Calculated properties

Q: What does LDA give for a bilayer of GaSe-type GaInSe2 (Se-Ga-In-Se from the bottom) on SnSe2 in AbC AccA stacking (sites lettered from the bottom, anions in capitals, strained to a common lattice) (remark: not checked against measurements)?
A: The distance from the top atomic plane of the lower layer to the bottom atomic plane of the upper layer is 2.949 Å, the potential step (top vacuum minus bottom vacuum) is -119.7 mV, the in-plane rigid-layer mode frequency is 15.3 cm-1 and the interlayer breathing mode frequency in the rigid-layer approximation is 27.5 cm-1.